{"formula": "methyl-terminated amorphous SiO₂ with residual OH (2.8 Si-CH₃ and 1.4 OH per nm²), a model of SiOCH", "case": "iodoethane adsorbed, 1.45 nm² surface unit cell", "xc": "transition-state theory on HSE06-D3(BJ)//r²SCAN+rVV10", "remark": "not checked against measurements; one patch of a glass that a learned potential made; the slab may have a lower form", "Arrhenius activation energy of molecular desorption at 250 °C [eV]": 0.58, "log10(k_des/s⁻¹) for molecular desorption at 150 °C": 9.6, "log10(k_des/s⁻¹) for molecular desorption at 250 °C": 10.9, "log10(k_des/s⁻¹) for molecular desorption at 350 °C": 11.8, "log10(k_des/s⁻¹) for molecular desorption at 450 °C": 12.4}
{"formula": "a-Si₃N₄ with 4.3 NH₂/nm² and 4.3 NH/nm²", "case": "MoO2Cl2 adsorbed on a full inhibitor layer of benzotriazole (bound by benzotriazole + NH2* → C6H4N3* + NH3; 3.4 per nm²), 1.16 nm² surface unit cell", "xc": "transition-state theory on optB88-vdW//r²SCAN+rVV10", "remark": "not checked against measurements; one patch of a glass that a learned potential made; the slab has a lower form; with estimated vibrations", "Arrhenius activation energy of molecular desorption at 400 °C [eV]": 0.86, "log10(k_des/s⁻¹) for molecular desorption at 250 °C": 9.3, "log10(k_des/s⁻¹) for molecular desorption at 400 °C": 11.2, "log10(k_des/s⁻¹) for molecular desorption at 550 °C": 12.4}